First-principles data

Within PBEsol ΔSCF on r2SCAN+rVV10 geometries, an O atom (in OH; bonded to H, and to C of the surface; accepting an H bond from O, donating an H bond to O) of reacted H2O2 (split into CH4O (with CH3 from the slab, with no bond to the surface) and OH (on Si)) on α-cristobalite SiO2 (101) with a trimethylsiloxy grafting density of 2.4 nm⁻² and a surface OH density of 2.4 nm⁻² (coverage 0.61 per nm²) (remark: not checked against measurements; one of several forms of this termination; other products may be lower) is found to have a BE(O 1s) − BE(O 1s of O bonded to H and O in gaseous H2O2) of -3.36 eV.

Within collision-limit rate theory on CCSD(T)//ωB97X-D3(BJ), the gas-phase ligand exchange TiBr4 + Al(CH3)2Cl → TiBr3Cl + Al(CH3)2Br (remark: not checked against measurements; no saddle was found, and the real rate may be far lower) is found to have a log10 of the upper-bound bimolecular rate constant in cm³/(molecule·s) at 100 °C (high-pressure limit) of -9.8, a log10 of the upper-bound bimolecular rate constant in cm³/(molecule·s) at 200 °C (high-pressure limit) of -9.7, a log10 of the upper-bound bimolecular rate constant in cm³/(molecule·s) at 300 °C (high-pressure limit) of -9.7 and a log10 of the upper-bound bimolecular rate constant in cm³/(molecule·s) at 400 °C (high-pressure limit) of -9.6.